DFT results

| formula | case | method | remark | result |
|---|---|---|---|---|
| bare NiAl(110) | surface Al atom (bonded to 6 Ni and 2 Al, and to Cl of the adsorbate; 0.1 Å above the adsorbate-free surface's top heavy atom; one of 4 alike) beside intact adsorbed NbCl5, coverage 1.08 per nm² | r²SCAN+rVV10 | - | min. Al-Ni bond distance 2.49 Å; d_max(Al–Ni) 2.64 Å; lower end of the Al–Al bond-length range 2.87 Å; longest Al–Al bond 2.90 Å; aluminum–chlorine bond distance to the adsorbate 2.32 Å |
| OH adsorbed on GaN(0001), with three F for every four top Ga atoms | coverage 0.95 per nm², intact | r²SCAN+rVV10 | a self-trapped state could be lower; the gap nearly closes, so it's sensitive to the cell and method; the slab has an unscreened polarization field; a bond of the surface opens | deformation energy of the substrate 1.46 eV; deformation energy of the adsorbate 0.01 eV; interaction energy of the strained adsorbate and surface in the distortion/interaction analysis -3.63 eV; Ec^nl contribution to E_ads -0.18 eV; ZPE change on adsorption 0.15 eV; highest harmonic vibrational frequency of the adsorbate 3784 cm⁻¹ |